Calculated properties

Cl₂SSn₂ in #11 by r²SCAN -> band gap Eg neglecting spin-orbit coupling (r2SCAN) 1.70 eV
Ca2RhCu2 in Immm by r²SCAN -> elastic tensor component C44 22.0 GPa, elastic tensor component C55 12.5 GPa, elastic tensor component C66 52.3 GPa
La₃Pd₂Zn₄ in #12 by r²SCAN -> principal EFG component Vzz at the Pd site 11.8 ×10²¹ V/m², Pd-site field-gradient asymmetry parameter 0.42, Pd quadrupolar coupling constant CQ (absolute value) 188 MHz, highest Pd NQR frequency 54.6 MHz
Ba5Si3 in P4/ncc by r²SCAN -> bulk modulus B 26.4 GPa